First-principles data

Hg3CdS2Te2 in R3m, -2% strain applied along the [1-100] axis by DFT (r2SCAN) => strain averaged over the two transverse directions 0.726 %
MoRh3Al2 in P4/mmm, -0.75% uniaxial strain along [001] by DFT (r2SCAN) => strain averaged over the two transverse directions 0.225 %
WVCN in P3m1, -1.6% strain applied along the [1-100] axis by DFT (r2SCAN) => strain averaged over the two transverse directions 0.409 %
Mn2CrGeS6 in R3, +3% uniaxial strain along [0001] by DFT (PBEsol) => strain averaged over the two transverse directions -0.872 %
CdGd3O in R-3m, -2% uniaxial strain along [0001] by DFT (PBEsol) => strain averaged over the two transverse directions 0.547 %
cobalt distannide in I4/mcm, -1.5% strain applied along the [001] axis by DFT (r2SCAN) => strain averaged over the two transverse directions 0.338 %
Sc2YS3 in P-3m1, -3% strain applied along the [11-20] axis by DFT (r2SCAN) => strain averaged over the two transverse directions 1.011 %
CuAu-ordered copper indium disulfide in P-4m2, +0.5% strain applied along the [110] axis by hybrid DFT (HSE06) => strain averaged over the two transverse directions -0.250 %
MgLa2BaS5 in I4/mcm, -2% strain applied along the [110] axis by DFT (r2SCAN) => strain averaged over the two transverse directions 0.504 %
AlGa2B2P5 in R3m, +2% strain applied along the [0001] axis by DFT (r2SCAN) => strain averaged over the two transverse directions -0.364 %
AgCo7 in P-6m2, +2.4% strain applied along the [11-20] axis by DFT (PBEsol) => strain averaged over the two transverse directions -0.735 %
Ga4InN2As3 in R3m, -1.2% strain applied along the [11-20] axis by DFT (PBEsol) => strain averaged over the two transverse directions 0.349 %
HgZnMg4As4 in P3m1, -1.5% strain applied along the [0001] axis by hybrid DFT (HSE06) => strain averaged over the two transverse directions 0.317 %
In2CdSiO6 in R3, +1.5% strain applied along the [0001] axis by DFT (r2SCAN) => strain averaged over the two transverse directions -0.324 %
Ni5Pt2Fe2Mn in P4mm, -1.2% strain applied along the [001] axis by DFT (PBEsol) => strain averaged over the two transverse directions 0.515 %
MnK2Cl4Br2 in I4/mmm, +2.4% strain applied along the [001] axis by DFT (PBEsol) => strain averaged over the two transverse directions -0.736 %
Sn2Pt5 in P4/mmm, +1% strain applied along the [110] axis by DFT (r2SCAN) => strain averaged over the two transverse directions -0.330 %
Ni6FeGe in P4/mmm, -0.8% strain applied along the [001] axis by DFT (PBEsol) => strain averaged over the two transverse directions 0.301 %
Al2NiNd in Cmcm, -2% strain applied along the [001] axis by DFT (PBEsol) (remark: doubtful: the cells may be in different spin or electronic states, so their differences needn't come from the stated change) => strain averaged over the two transverse directions 0.815 %
Ga2Mo2C in P6_3/mmc, -0.8% strain applied along the [0001] axis by DFT (r2SCAN) => strain averaged over the two transverse directions 0.266 %
TaTi5Sb2 in P-4m2, -2% strain applied along the [001] axis by DFT (r2SCAN) => strain averaged over the two transverse directions 0.562 %
Ni3Pt2Co2 in R-3m, -1.2% strain applied along the [1-100] axis by DFT (PBEsol) => strain averaged over the two transverse directions 0.355 %
UFeGa5 in P4/mmm, +2% uniaxial strain along [110] by DFT (PBEsol) => strain averaged over the two transverse directions -0.490 %
Sn2CrO6 in P4_2/mnm, -1.6% strain applied along the [110] axis by DFT (r2SCAN) => strain averaged over the two transverse directions 0.266 %
NpCuPO in P4/nmm, +2.4% uniaxial strain along [001] by DFT (PBEsol) => strain averaged over the two transverse directions -0.701 %
PdCuSn4 in P4/mmm, -0.75% uniaxial strain along [001] by DFT (r2SCAN) => strain averaged over the two transverse directions 0.267 %
Hf4MgN5 in I4/m, +1.5% strain applied along the [001] axis by DFT (r2SCAN) => strain averaged over the two transverse directions -0.244 %
Al4Pd5Y in P4/mmm, +0.75% strain applied along the [100] axis by DFT (r2SCAN) (remark: doubtful: the k-mesh, or the interpolation on it, may be too coarse) => strain averaged over the two transverse directions -0.261 %
CuCo9WTi in R3m, -0.75% strain applied along the [1-100] axis by DFT (PBEsol) => strain averaged over the two transverse directions 0.236 %
trigonal barium silicide, +1.6% strain applied along the [11-20] axis by DFT (r2SCAN) => strain averaged over the two transverse directions -0.431 %
TlHf2C MAX phase, +3% strain applied along the [0001] axis by DFT (r2SCAN) => strain averaged over the two transverse directions -0.466 %
rutile vanadium(IV) oxide, +2.4% strain applied along the [110] axis by DFT (r2SCAN) => strain averaged over the two transverse directions -0.300 %